CoC4N2H4Cl2 (#65), freestanding sheet, 1 layer | r²SCAN+rVV10 | net moment: 0.23 μB/atom
Ag8Al3Ga3 (Pm) | PET-MAD-S 1.6 (machine-learned potential) | energy of formation: 0.01 eV/atom